Within r2SCAN, polar orthorhombic (Pca21) HfO2 with Y on 6.25% of the cation sites and Mo on 3.12% of the cation sites (stress-free, one quasi-random Hf29Y2MoO64 cell) (remark: not checked against measurements) is found to have a Hill bulk modulus of 203 GPa and a Hill shear modulus of 110 GPa. monoclinic (P21/c) HfO2 with Y on 12.5% of the cation sites and W on 6.25% of the cation sites (stress-free, one quasi-random Hf26Y4W2O64 cell) was studied in r²SCAN+rVV10 (remark: not checked against measurements), where its Hill bulk modulus equals 168 GPa and its Hill shear modulus equals 94 GPa. monoclinic Hf0.5Zr0.5O2, space group P21/c, with Ga on 3.12% and P on 3.12% of cation sites (zero external stress, random alloy modelled by one Hf15Zr15GaPO64 SQS) was studied in r²SCAN+rVV10 (remark: not checked against measurements), where its Hill bulk modulus equals 214 GPa and its Hill shear modulus equals 89 GPa. Within PBEsol, polar o-Hf0.5Zr0.5O2 with 12.5% of the cations replaced by Pr and 3.12% of the O sites left vacant as compensation (zero external stress, random alloy modelled by one Hf14Zr14Pr4O62 SQS) (remark: not checked against measurements) is found to have a Hill bulk modulus of 191 GPa and a Hill shear modulus of 81 GPa. Within PBEsol, Hf0.5Zr0.5O2:(Gd,F) in the polar Pca2₁ phase, 12.5% cation-site Gd and 6.25% anion-site F (zero external stress, random alloy modelled by one Hf14Zr14Gd4O60F4 SQS) (remark: not checked against measurements) is found to have a Hill bulk modulus of 204 GPa and a Hill shear modulus of 97 GPa. polar o-ZrO2 co-doped on the cation sublattice with Mg (6.25%) and Mo (6.25%) (zero external stress, random alloy modelled by one Zr28Mg2Mo2O64 SQS) was studied in LDA (remark: not checked against measurements), where its Hill bulk modulus equals 205 GPa and its Hill shear modulus equals 100 GPa. Within HSE06, polar orthorhombic (Pca21) HfO2 with Ca on 3.12% of the cation sites and Mo on 3.12% of the cation sites (stress-free, one quasi-random Hf30CaMoO64 cell) (remark: not checked against measurements) is found to have a Hill bulk modulus of 187 GPa and a Hill shear modulus of 108 GPa. polar o-HfO2 with 18.8% of the cations replaced by Eu and 4.69% of the O sites left vacant as compensation (zero external stress, random alloy modelled by one Hf26Eu6O61 SQS) was studied in PBEsol (remark: not checked against measurements; the polar phase is strongly distorted; a more distorted form of the stress-free polar phase is lower), where its Hill bulk modulus equals 193 GPa and its Hill shear modulus equals 80 GPa. polar orthorhombic (Pca21) ZrO2 with Sr on 6.25% of the cation sites and Ta on 12.5% of the cation sites (stress-free, one quasi-random Zr26Ta4Sr2O64 cell) was studied in HSE06 (remark: not checked against measurements), where its Hill bulk modulus equals 168 GPa and its Hill shear modulus equals 89 GPa. Within r²SCAN+rVV10, Al/V co-doped tetragonal ZrO2 (P42/nmc) with 3.12% Al and 3.12% V on the cation sites (zero external stress, random alloy modelled by one Zr30AlVO64 SQS) (remark: not checked against measurements) is found to have a Hill bulk modulus of 185 GPa and a Hill shear modulus of 52 GPa. Within r2SCAN, polar o-Hf0.5Zr0.5O2 co-doped on the cation sublattice with Ba (3.12%) and Ta (6.25%) (zero external stress, random alloy modelled by one Zr15Hf14Ta2BaO64 SQS) (remark: not checked against measurements) is found to have a Hill bulk modulus of 197 GPa and a Hill shear modulus of 103 GPa. Sr/Nb co-doped tetragonal Hf0.5Zr0.5O2 (P42/nmc) with 6.25% Sr and 12.5% Nb on the cation sites (zero external stress, random alloy modelled by one Hf13Zr13Nb4Sr2O64 SQS) was studied in r²SCAN+rVV10 (remark: not checked against measurements; the tetragonal cell is distorted, and is tetragonal only on average), where its Hill bulk modulus equals 154 GPa and its Hill shear modulus equals 53 GPa. polar o-Hf0.5Zr0.5O2 co-doped on the cation sublattice with Y (9.38%) and V (9.38%) (zero external stress, random alloy modelled by one Hf13Zr13Y3V3O64 SQS) was studied in r2SCAN (remark: not checked against measurements; the polar phase is strongly distorted; uncertain, as one strain is very soft), where its Hill bulk modulus equals 159 GPa and its Hill shear modulus equals 52 GPa. Within r2SCAN, polar orthorhombic (Pca21) HfO2 with Al on 12.5% of the cation sites and Mo on 6.25% of the cation sites (stress-free, one quasi-random Hf26Al4Mo2O64 cell) (remark: not checked against measurements; uncertain, as one strain is very soft) is found to have a Hill bulk modulus of 138 GPa and a Hill shear modulus of 72 GPa. Within PBEsol, polar o-Hf0.5Zr0.5O2 co-doped on the cation sublattice with Mg (6.25%) and Nb (12.5%) (zero external stress, random alloy modelled by one Hf13Zr13Nb4Mg2O64 SQS) (remark: not checked against measurements) is found to have a Hill bulk modulus of 195 GPa and a Hill shear modulus of 100 GPa. Within LDA, layer-doped Pca21 ZrO2 (Al cation fraction 6.25%, adjacent cation planes parallel to the ab plane filled in succession, charge compensated by vacancies on 1.56% of the O sublattice) (no applied stress or strain, modeled with a Zr30Al2O63 cell) (remark: not checked against measurements) is found to have a Hill bulk modulus of 213 GPa and a Hill shear modulus of 100 GPa.